DFT-r2SCAN run on Y2Ir2Zn in Immm finished: volume per atom = 19.9 Å³/atom
DFT (LDA) run on discandium carbide in P3̄m1, #164 finished: net magnetic moment μ = 0.00 μB per atom
r²SCANh run on Zn₂BaO₃ in Immm, #71 (remark: without LO-TO splitting) finished: highest phonon wavenumber at q = 0 (without LO–TO splitting) = 562 cm⁻¹
DFT-r2SCAN run on tetragonal thallium perrhenate finished: shear elastic modulus = 8 GPa, Young's modulus of elasticity = 22 GPa